Simulation summary

HSE06@PBE gives the (11-20) surface of Ge5Si (P3m1) (6.1 Å film, hydrogen-capped) a valence band maximum below the vacuum level of 5.04 eV.
DFT (PBEsol) gives the (11-20) trigonal BAlAsSb surface (P3m1, trigonal) (7.5 Å film) a valence band maximum below the vacuum level of 4.54 eV.
DFT (PBE) predicts that the (100) orthorhombic In2Al3P5 surface (Imm2, orthorhombic) (8.0 Å film) has a valence band maximum below the vacuum level of 5.59 eV.
RPBE predicts that the (100) tetragonal Sr2HfSnO6 surface (I4/m, tetragonal) (8.5 Å film) has a valence band maximum below the vacuum level of 5.48 eV.
DFT-LDA predicts that the (100) surface of Sr2ZrTiO6 (I4/m) (11.1 Å film) has a valence band maximum below the vacuum level of 6.48 eV.
HSE03 predicts that the (010) orthorhombic Sc4AlN5 surface (Immm, orthorhombic) (4.4 Å film) has a valence band maximum below the vacuum level of 3.95 eV.
PBE0@PBE gives the (11-20) surface of GeSi3 (P3m1) (5.8 Å film, hydrogen-capped) a valence band maximum below the vacuum level of 5.89 eV.
RPBE predicts that the (11-20) surface of Cd5SSe4 (R3m) (6.5 Å film) has a valence band maximum below the vacuum level of 5.62 eV.
As measured, CsI (Pm-3m) has an ionisation energy of 6.4 eV (photoemission threshold). DFT (PBEsol) gives the (110) CsCl-type cesium iodide surface (16.5 Å film) a valence band maximum below the vacuum level of 4.99 eV.
DFT (PBEsol) predicts that the (110) thortveitite-type cadmium pyroarsenate surface (5.5 Å film) (remark: doubtful: the cell's symmetry or starting geometry may have kept it from a lower structure) has a valence band maximum below the vacuum level of 7.50 eV.
DFT (PBE) gives an isolated sheet of Al2SeS (remark: doubtful) a valence band maximum below the vacuum level of 5.98 eV.
r2SCAN meta-GGA gives the (100) surface of HfWO4 (Pmn21) (4.5 Å film) a valence band maximum below the vacuum level of 2.61 eV.